Q: What does DFT-r2SCAN give for Gd3 O1 Zn1(110) surface [Pm$\bar{3}$m] (top layer half a layer of Gd, then GdZnO)?
A: The mean in-plane tensile surface stress is 2.1 N/m.